Calculated properties

CsLiHgTe<sub>2</sub> (space group I-4m2)
functional: HSE06
ΔE<sub>f</sub>: -0.91 eV/atom

ordered Hf<sub>0.75</sub>Ti<sub>0.25</sub>O<sub>2</sub> (space group P-4m2)
functional: PBEsol
ΔE<sub>f</sub>: -3.46 eV/atom

Li<sub>2</sub>ZnBr<sub>2</sub>I<sub>2</sub> (space group P1)
functional: r2SCAN
ΔE<sub>f</sub>: -1.38 eV/atom

Sc<sub>2</sub>BiSbSe<sub>6</sub> (space group Cm)
functional: PET-OMat-S+D3(BJ) (machine-learned potential)
ΔE<sub>f</sub>: -1.00 eV/atom